* free-standing InSe monolayer with Al at the In site: r2SCAN+rVV10 (remark: not checked against measurements) formation energy when neutral (from fcc Al and solid In) -0.40 eV